First-principles data

Compound; Symmetry; Theory; Result
Y3Rh2Ga9; Immm; DFT-r2SCAN; "ε2 at 0.5 eV excluding the intraband (Drude) term 30; ε2 at 0.75 eV excluding the intraband (Drude) term 21; ε2 at 1 eV excluding the intraband (Drude) term 30; ε2 at 1.25 eV excluding the intraband (Drude) term 26; ε2 at 1.5 eV excluding the intraband (Drude) term 34; ε2 at 2 eV excluding the intraband (Drude) term 28"
La2Al2I; P6_3/mmc; r2SCAN+rVV10; "I 5p electron count per atom (filled states) 5.1; mean energy of the filled iodine 5p states measured from the Fermi level -5.25 eV"
Cm3CoAl3Ge2; P-62m; DFT-r2SCAN; "ratio of absorption cross-section to particle volume for a small sphere suspended in water at wavelengths of 400 to 700 nm 10 μm²/μm³; ratio of absorption cross-section to particle volume for a small sphere suspended in water at wavelengths of 700 to 1350 nm 3.1 μm²/μm³"
V4PdPt5; P4/mmm; DFT-r2SCAN; formation energy from the elements -0.6 eV per atom